First-principles data

Q: What does DD-RSH-CAM give for interstitial K (K_{i}) in antimonselite (antimony(III) selenide) (remark: the carriers may be the host's own; a lower state may be missing; a further charge may be stable; this method missed its lab check)?
A: The only stable charge state is 1 e.

Task: estimate the r2SCAN+rVV10 result for a cobalt adatom on tantalum (100).
Answer: nearest-neighbor Ta distance at the saddle point of the minimum-barrier hop 2.24 Å, height h at the TS of the most favorable hop, above the top atom of the clean surface 0.93 Å, Bader charge at the transition state for the most favourable hop -0.79 e and adatom local spin magnetic moment, magnitude, by Hirshfeld analysis at the saddle of the minimum-barrier hop 1.25 μB

Task: estimate the r2SCAN molecular dynamics result for the recoil ejection of HfF from the surface of initially bare amorphous HfO2, then modified (added HF: 0.8 per nm²) (kick along the outward normal to the group HfF as a whole, which has 5 Hf-O bonds to the surface and whose Hf lies 2.00 Å below the highest atom, 1.19 nm² cell at 0 K, one trajectory after a recoil of 27.29 eV, the departing fragment being the kicked atoms with any ligands that hung on them, less any that have broken away) (remark: a learned potential made the glass).
Answer: height gained by the departing fragment at t = 220.3 fs 6.52 Å, height gained by the departing fragment at t = 245.8 fs 7.00 Å and height gained by the departing fragment at t = 272.8 fs 7.51 Å

Q: What does DFT-r2SCAN give for an O atom (bonded to 2 In and 1 Ga; 3.31 Å from the defect) at interstitial H (charge -1; as a hydroxyl; nearest metals In at 2.5 Å, In at 2.6 Å, In at 2.7 Å, Ga at 2.8 Å and Ga at 3.1 Å) in amorphous In-Ga-O with In:Ga = 2:1 (remark: not checked against measurements; a learned potential made the glass; metals trap two of the electrons, and in HSE06 such forms are almost never as stable as charge +1; includes a lasting rearrangement of the glass; without the cell's charged background, about 0.2 eV higher per unit of positive charge; with the core hole its sign may differ)?
A: The ΔE_B(O 1s, initial state) with respect to the pristine-film O average is 0.08 eV and the initial-state O 1s core-level binding energy shift relative to the same atom in the defect-free structure is -0.12 eV.

Task: estimate the DFT (LDA) result for a monolayer of GaInTe3 adopting the α-In2Se3 structure, layer sequence Te–In–Te–Ga–Te from top to bottom (AbBaC polar variant, separately relaxed lattice constant, reference polar form with tetrahedral metal at the bottom) (remark: not checked against measurements; the gap closes away from the polar form, so it's sensitive to the k-mesh).
Answer: energy relative to the polar phase 16.64 meV per 5-atom cell

Q: What does transition-state theory on ωB97M-V//r2SCAN+rVV10 give for the reaction Cl* + H* → HCl(g) (recombinative desorption) at two bonded surface atoms (C-Cl and C-H) on otherwise H-passivated C(110) diamond surface (1.07 nm² simulation cell) (remark: r2SCAN+rVV10 missed its lab check on barriers; a higher saddle may lie on the way; the products lie above the transition state; the saddle may be that of another motion)?
A: The log10 of the rate constant in s⁻¹ at 700 °C is 3.9, the log10 of the rate constant in s⁻¹ at 900 °C is 6.2 and the log10 of the rate constant in s⁻¹ at 1100 °C is 7.7.

Task: estimate the DFT-HSE06 result for an O atom (bonded to 1 H at 1.00 Å, 2 In at 2.18 to 2.30 Å and 1 Al at 2.23 Å; bonded to the added H and Al; 6.7 Å into the amorphous In3GaZn2O8 from the interface) at Al on In's site with added H (charge +1; 6.9 Å into the amorphous In3GaZn2O8 from the interface) in a stack of a-Al2O3-coated a-In3GaZn2O8 (remark: one small model of the interface).
Answer: IAO atomic charge of oxygen in the electronic ground state -0.74 e

Q: What does rev-vdW-DF2 give for the reaction MoOCl4* → MoOCl3* + Cl* on Mo(321) precovered with 16.2 B per nm² (1.11 nm² cell) (remark: this method missed its lab check on clean surfaces' barriers; the search may have missed a lower arrangement of the layer)?
A: The transition-state energy relative to the gas-phase reactant is -3.85 eV and the TS energy shift, covered minus clean surface, gas-referenced is 2.94 eV.

Task: estimate the transition-state theory on r2SCAN+rVV10 result for the reaction Ge-S + HCl → Ge-Cl + H-S of one molecule with one Ge-S bond in amorphous GeS2 (at one 2.34 Å bond picked for a low transition state, with the attacked Ge bonded to 2 S, and the leaving S to 2 Ge at an angle of 83° to the bond) (remark: not checked against measurements; a learned potential made the glass; no tunnelling or back reaction).
Answer: lg A at 25 °C (prefactor A in s⁻¹, incl. ZPVE contribution) 13.6, log₁₀ of the elementary-step rate constant in s⁻¹ once the molecule has reached the bond, at 400 °C 11.6, log10 of the rate in s⁻¹, normalized per bond, at the equilibrium gas loading for 1 bar and 400 °C 4.9, lg A at 400 °C (prefactor A in s⁻¹, incl. ZPVE contribution) 13.0, log₁₀ of the elementary-step rate constant in s⁻¹ once the molecule has reached the bond, at 900 °C 12.0 and log10 of the rate in s⁻¹, normalized per bond, at the equilibrium gas loading for 1 bar and 900 °C 5.4

Q: What does r2SCAN with semicore states give for an O atom (bonded to 1 In, 2 Ga and 1 Zn at 1.90 to 2.47 Å) in amorphous In-Ga-Zn oxide (In:Ga:Zn = 2:3:1) (defect-free, quenched sample 8) (remark: such values missed their lab check; a learned potential made the glass)?
A: The ¹⁷O QCC (C_Q) is 6.06 MHz.

Q: What does DFT-PBEsol give for the band of the Si-O stretch of O bonded to Hf and Si (mixed with the Si-O stretch of OH bonded to Si; antisymmetric Hf-O stretch of O bonded to Hf and Si; the lower in wavenumber of 2 such; one mode per cell) at the reacting site after the step O-H* + O-HfCl3* → (O)2HfCl2* + HCl (earlier: HfCl4 binds at O-H and loses Cl as HCl) on OH-terminated amorphous SiO2 (4.1 OH nm⁻²) (slab model with a cell area of 1.5 nm²) (remark: one small patch, and a learned potential made the glass; the product may have lower forms)?
A: The average length of the stretching bonds is 1.625 Å.

Q: What does CCSD(T)//ωB97X-D3(BJ) give for the gas-phase dissociative electron attachment e⁻ + Hf(EtCp) → Hf + EtCp⁻ (remark: not checked against measurements; spin-contaminated; an atom's spin-orbit lowering may be too small)?
A: The thermochemical threshold E_th(0 K) is 2.62 eV.

Q: What does PBEsol ΔSCF on r2SCAN+rVV10 geometries give for a surface Al atom (bonded to 3 N, and to Cl of the adsorbate; level with the adsorbate-free surface's top heavy atom; Al-N 1.88 to 1.94 Å, Al-adsorbate Cl 2.33 Å; one of 2 alike) beside the adsorbed product of the step TiCl4 → TiCl3* + Cl* on bare, unpassivated (10-10) AlN (areal coverage of 1.08 per square nanometer) (remark: its lab check passed, but had no case like this; its calibration, in a metal, may not carry over; the product may have lower forms)?
A: The Al 2p3/2 core ionization energy (relative to the vacuum level of the surface with no adsorbate, calibrated using one experimental peak) is 78.71 eV.

Q: What does r2SCAN with semicore states give for a Ga atom (bonded to 5 O at 1.87 to 2.01 Å) in amorphous phase of In-Ga-Zn-O with 1:3:6 cation stoichiometry (no defects, quench #7) (remark: such values missed their lab check; a learned potential made the glass)?
A: The C_Q(⁷¹Ga) is -8.7 MHz.

Q: What does PBE0-D3(BJ)//ωB97X-D3(BJ) give for the gas-phase protolysis SiH3N(CH3)2 + HN(CH3)2 → SiH2(N(CH3)2)2 + H2 (remark: the same calculation in ωB97M-V missed its lab check on activation energies)?
A: The 298 K activation enthalpy for the singlet channel measured from the separated-reactant asymptote is 105.3 kJ/mol.

Q: What does DFT-r2SCAN give for an O atom (bonded to 2 Ga and 1 Zn; 3.07 Å from the defect) at an O vacancy holding two H (charge 0; as two H on metals; the missing O was bonded to 1 Ga and 3 Zn; nearest metals Zn at 1.7 Å, Zn at 2.0 Å, Ga at 2.3 Å, Zn at 2.9 Å and Ga at 3.2 Å) in amorphous phase of In-Ga-Zn-O with 1:3:2 cation stoichiometry (remark: such values missed their lab check; a learned potential made the glass)?
A: The ¹⁷O QCC (C_Q) is 6.40 MHz and the quadrupolar asymmetry is 0.28.

Q: What does RPBE ΔSCF on r2SCAN+rVV10 geometries give for a surface Al atom (bonded to 9 Al, and to Cl of the adsorbate; 0.2 Å above the adsorbate-free surface's top heavy atom) beside the adsorbed product of the step AlCl3 → AlCl2* + Cl* on clean Al(111) (areal coverage of 0.91 per square nanometer) (remark: its lab check passed, but had no case like this; the product may have lower forms)?
A: The Al 2p3/2 core-level binding energy relative to E_F (calibrated against one experimental peak) is 73.08 eV and the ΔE_B(Al 2p3/2) relative to the substrate line is 0.43 eV.

Task: estimate the r2SCAN-D4/SMD//B3LYP-D4 result for the aqueous cleavage of the Si-N bond of Si(NH2)3-NHSi(CH3)3 (a cluster model of SiCN) by water (helped by H3PO4) (3 further explicit waters, etchant at 1 mol/L, associative path) (remark: this method missed its lab check; no saddle was found, so a constrained structure stands in for it).
Answer: G_rel of the 3rd TS (Si-N bond-breaking step, T = 25 °C, zero at isolated reactants) -39.1 kJ/mol

Task: estimate the HISS result for interstitial F near the a-Al2O3/a-InGaZn4O7 interface (z = 3.7 Å into a-Al2O3 (z = 0 at interface 1), nearest bonded atoms 1 Al at q = +1 and 2 Al at q = -1) (remark: one site in one model; shallow levels aren't counted; includes a wider rearrangement of the stack; the defect moves or rebonds away from this site; its depth differs with its charge).
Answer: stable charge state at the a-InGaZn4O7 VBM 1 e and thermodynamically stable charge state for E_F at the a-InGaZn4O7 CBM -1 e

Q: What does r2SCAN+rVV10 give for layered hexagonal ZnO alloyed with Mn (8.33% of the cation sublattice), flat layers imposed (fully relaxed, single Zn44Mn4O48 SQS)?
A: The effective coordination number of Zn is 4.4, the mean bond length around Zn is 2.027 Å, the effective coordination number of Mn is 4.7, the mean bond length around Mn is 2.094 Å, the effective coordination number of O is 4.5 and the mean bond length around O is 2.032 Å.

Q: What does ωB97M-V//ωB97X-D3(BJ) give for the gas-phase dissociative electron attachment e⁻ + W(CO)5(py) → W(CO)4(py)⁻ + CO (py: pyridine) (remark: not checked against measurements)?
A: The thermochemical threshold E_th(0 K) is 0.20 eV.

Q: What does DFT-r2SCAN give for interstitial Os in WSi2 (I4/mmm)?
A: The net Bader charge of osmium is -3.19 e, the μ(Os) is 0 μB, the Ω_rel is 29.1 Å^3, the closest Os-Si contact is 2.17 Å and the closest Os-W contact is 2.67 Å.

Task: estimate the HSE06 on r2SCAN geometries result for an O atom (bonded to 3 Ga; 2.37 Å from the defect) at an O vacancy with one H 2.3 Å away (charge -1; as H on metal; the missing O was bonded to 2 Ga and 1 Zn; the metals nearest to the vacant site are Zn at 1.2 Å, Ga at 1.7 Å, Ga at 2.5 Å, Ga at 3.0 Å and Ga at 3.1 Å) in amorphous Ga-Zn-O with Ga:Zn = 2:1 (remark: such values missed their lab check; a learned potential made the glass; metals trap two of the electrons).
Answer: ¹⁷O QCC (C_Q) 6.34 MHz

Q: What does rev-vdW-DF2 on r2SCAN+rVV10 geometries give for the reaction B-O + HBr → B-Br + H-O of one molecule with one B-O bond in BPSG oxide with atomic ratios B/Si = 3/14 and P/Si = 2/14 (simulation cell Si28B6P4O75) (at a representative 1.36 Å B–O bond, attacked B coordinated by 3 O, leaving O by 1 B and 1 Si, B–O–Si angle 137°) (remark: barely checked against measurements; the glass is a bond-switching model; probably about 0.2 eV too low, to judge by coupled cluster on molecules; the attacked bond doesn't fully break)?
A: The E(TS) − E(free molecule) − E(empty glass) is 1.36 eV and the barrier height from the molecule's lowest-energy configuration adjacent to the bond is 1.08 eV.